{"formula": "TiO", "sg": "P-62m", "case": "Mg substituting for Ti (6-fold site), 1 in 18", "xc": "DFT-HSE06", "density of states within about 0.4 eV of the Fermi level [states/eV per atom]": 0.129}
{"formula": "AsSe2", "case": "neutral Se vacancy (next to 1 As) in a sheet, 30-atom cell, Se-rich", "xc": "DFT-r2SCAN", "formation energy [eV]": 0.87}
{"formula": "Sr2IrNiO6", "sg": "I4/m, No. 87", "case": "(100) surface plane, 8.2 Å slab", "xc": "DFT-PBEsol", "work function [eV]": 5.07}
{"formula": "CaScPt2Ga2", "sg": "P-3m1", "xc": "PET-OMAD-S (machine-learned potential)", "volume [Å³/atom]": 18.9}
{"formula": "Y2Au3Ga4Al", "sg": "C222, No. 21", "case": "Zr substituting for Y (ZrY), site fraction 1/6", "xc": "DFT-r2SCAN", "density of states within about 0.4 eV of the Fermi level [states/eV per atom]": 0.335}
{"formula": "BaOsF6", "sg": "R-3m, No. 166", "xc": "DFT-r2SCAN", "magnetic moment [μB/atom]": 0.25}
{"formula": "Mg2Pd5Al", "sg": "Pbam, No. 55", "case": "(100) surface plane, 5.4 Å slab", "xc": "DFT-HSE06", "work function [eV]": 3.93}
{"formula": "Ba2AgCuTe2F2", "sg": "P-4m2, No. 115", "case": "neutral F monovacancy (VF) (site 2 of 2), 32-site supercell, all Δμ = 0 relative to the elemental phases", "xc": "SevenNet-l3i5 (machine-learned potential)", "formation energy [eV]": 5.16}
{"formula": "Ba3Pd2Ge4", "sg": "C2/m", "case": "(110) surface, 11.9 Å film", "xc": "DFT-r2SCAN", "mean distance to the nearest neighbour [Å]": 2.742, "distance between the film's outermost nuclei [Å]": 10.75, "shortest distance between two atoms [Å]": 2.424}
{"formula": "In5Se", "sg": "Cm", "case": "(010) surface, 5.8 Å film", "xc": "DFT-r2SCAN", "remark": "doubtful", "density of states within about 0.2 eV of the Fermi level [states/eV per atom]": 0.324}
{"formula": "Cu2Ga2S3Te", "sg": "C2, No. 5", "case": "Pb substituting for Ga (PbGa), site fraction 1/8", "xc": "DFT-r2SCAN", "remark": "doubtful: the moment doesn't fit the electron count, so bands are partly filled on this k-mesh", "theoretical widest gap near the Fermi level [eV]": 0.942, "theoretical gap between filled and empty levels [eV]": 0.000}
{"formula": "Au2Ag3Cu2", "sg": "Cmmm, No. 65", "xc": "PET-OMAD-S (machine-learned potential)", "shear modulus (Hill average) [GPa]": 38.56, "Young's modulus (Hill average) [GPa]": 105.6, "Poisson's ratio (Hill average)": 0.369, "longitudinal speed of sound in a polycrystal [km/s]": 3.768, "transverse speed of sound in a polycrystal [km/s]": 1.714, "elastic Debye temperature [K]": 231.9}
{"formula": "Cd4ZnS4Se", "sg": "Imm2, No. 44", "case": "(100) surface plane, 8.1 Å slab", "xc": "DFT-HSE06", "electron affinity [eV]": 3.89}
{"formula": "Pt8Sb", "sg": "I4/mmm", "xc": "DFT-PBEsol", "formation energy [eV/atom]": -0.09}
{"formula": "IrB", "sg": "P4/nmm, No. 129", "case": "(100) surface plane, 12.8 Å slab", "xc": "HISS", "remark": "doubtful: it includes the strain energy of another functional's geometry", "surface energy [J/m2]": 2.72}
{"formula": "SnSi8C", "sg": "R3m, No. 160", "case": "(11-20) surface plane, 5.6 Å slab", "xc": "PET-MAD-S 1.6 (machine-learned potential)", "surface energy [J/m2]": 0.97}
{"formula": "Ta3TeS", "sg": "Cmcm, No. 63", "xc": "rev-vdW-DF2", "theoretical band gap [eV]": 0.00}
{"formula": "Zr2SeTe3", "sg": "Pm", "case": "sheet, 2 layers", "xc": "rev-vdW-DF2", "work function [eV]": 5.10}
{"formula": "W2Pt3Pd", "sg": "Pmm2, No. 25", "xc": "DFT-r2SCAN", "lattice constant a [Å]": 2.771, "lattice constant b [Å]": 3.948, "lattice constant c [Å]": 8.272}
{"formula": "In3AlN2As2", "sg": "Pm", "xc": "optB88-vdW", "density of states within about 0.4 eV of the Fermi level [states/eV per atom]": 0.075}
{"formula": "Ba2CaPt7B2", "sg": "C2/m, No. 12", "xc": "r²SCAN-L", "density of states within about 0.4 eV of the Fermi level [states/eV per atom]": 0.241}
{"formula": "ZrNbVN", "sg": "P4mm, No. 99", "xc": "SevenNet-l3i5 (machine-learned potential)", "volume [Å³/atom]": 14.6}
{"formula": "IrNiSe4", "sg": "C2/m, No. 12", "case": "2D form, N = 3 layers", "xc": "r²SCAN+rVV10", "work function [eV]": 5.57}
{"formula": "MnNi3Ga", "sg": "C2/c", "xc": "DFT-PBEsol", "remark": "without LO-TO splitting", "highest zone-center phonon [cm-1]": 304}